Computed values

gas-phase dissociative ionization e⁻ + Ta(NtBu)(OH) → Ta(NtBu)⁺ + OH + 2 e⁻ by r2SCAN-D4//ωB97X-D3(BJ) (remark: not checked against measurements; a ground state's spin is unsure) → thermochemical onset at 0 K 11.90 eV
electron-impact dissociative attachment of AsOCl gas forming AsCl and O⁻ by ωB97M-V//ωB97X-D3(BJ) (remark: not checked against measurements) → thermochemical onset at 0 K 3.65 eV